Calculated properties

Ca2RhCuGa (space group #44) by HISS → minimum optical phonon frequency ω_min at the Γ point (imaginary modes negative) 106.8 1/cm
YSc2AlO6 (space group #146) by r2SCAN+D3(BJ)-ATM → volume per atom 12.3 Å^3/atom